Computed values

1. InAlSe2 in P-1, (010) surface, 15.1 Å film: HSE06 hybrid DFT calculated smallest direct gap 1.905 eV